Simulation summary

[HSE06] SnGeSSe3, free-standing 2D crystal (remark: doubtful): electron affinity (EA) = 5.34 eV